Calculated properties

Calculations on CrO$_{3}$Ti (space group R32, no. 155) (biaxial ε$_{∥}$ = +1%, (0001) plane) with DFT (PBE) yield a lattice constant a of 5.041 Å, a lattice constant c of 13.97 Å, a density of 4.790 g/cm³, a mean distance to the nearest neighbour of 2.000 Å, a shortest distance from Cr to its first shell of neighbours of 1.988 Å and a longest distance from Cr to its first shell of neighbours of 2.043 Å.